crystal & case & method & remark & result \\
\hline
hydrogen-passivated Ge(100)-2×1 surface with one hydrogen atom on each dimer atom & etch step (*Ge)GeH3 + *Ge-H → *Ge + *Ge + GeH4(g) (GeH4 leaving, with a neighbour's H; once the site has reacted with 2 H2), 1.28 nm² cell & r2SCAN+rVV10 & its k-points omit Γ, so the gap may be too wide; may include the relief of strain in an etched pit & highest occupied energy level of the slab relative to vacuum after the reaction step and removal of any gaseous product -5.07 eV; lowest unoccupied energy level of the slab relative to vacuum after the reaction step and removal of any gaseous product -4.61 eV \\
α-cristobalite SiO2(101) with 4.9 single silanols per nm² & reaction O-Zr(NEtMe)3* → O-ZrH(NEtMe)2* + MeN=CHMe (β-hydride elimination; following O-H* + Zr(NEtMe)4 → O-Zr(NEtMe)3* + HNEtMe; the grafted Zr is bonded to one O and one OH of the surface), 1.63 nm² cell & r2SCAN+rVV10 & - & slab HOMO energy vs. vacuum after reaction (any gas-phase product removed) -5.41 eV; slab LUMO energy relative to vacuum after the reaction step (any gaseous product removed) -1.83 eV; change in slab dipole per cell along the outward normal from before to after the step, once any volatile product has left 0.08 e Å \\